{"compound": "tetragonal Hf2PdCu", "space_group": "P4/mmm, No. 123", "system": "(110) face, 6.9 Å film", "method": "r2SCAN meta-GGA", "surface energy per unit area [J/m²]": 1.83}
{"compound": "tetragonal Sr3BeN2O", "space_group": "P4/mmm, No. 123", "system": "(110) face, 13.2 Å film", "method": "BEEF-vdW", "remark": "doubtful: it includes the strain energy of another functional's geometry", "surface energy per unit area [J/m²]": 0.57}
{"compound": "monoclinic Sr2ZnGeN", "space_group": "P21/m, No. 11", "system": "(010) face, 7.5 Å film", "method": "DFT (PBEsol)", "surface energy per unit area [J/m²]": 0.98}
{"compound": "monoclinic AgGaSTe", "space_group": "Cc, No. 9", "system": "(010) face, 4.2 Å film", "method": "DFT (PBEsol)", "surface energy per unit area [J/m²]": 0.28}
{"compound": "tetragonal Ta4PtNi", "space_group": "P4/mcc, No. 124", "system": "(101) face, 7.8 Å film", "method": "r2SCAN meta-GGA", "surface energy per unit area [J/m²]": 2.76}
{"compound": "orthorhombic FePd3Cu", "space_group": "Cmcm, No. 63", "system": "(100) face, 3.9 Å film", "method": "PET-OMat-S (machine-learned potential)", "surface energy per unit area [J/m²]": 1.61}
{"compound": "orthorhombic V3CrMn", "space_group": "Cmcm, No. 63", "system": "(001) face, 8.1 Å film", "method": "HSE06 hybrid DFT", "remark": "doubtful: it includes the strain energy of another functional's geometry", "surface energy per unit area [J/m²]": 3.32}
{"compound": "tetragonal Pt4GaSn", "space_group": "P4/mmm, No. 123", "system": "(101) face, 3.4 Å film", "method": "HSE06 hybrid DFT", "remark": "doubtful: it includes the strain energy of another functional's geometry", "surface energy per unit area [J/m²]": 1.23}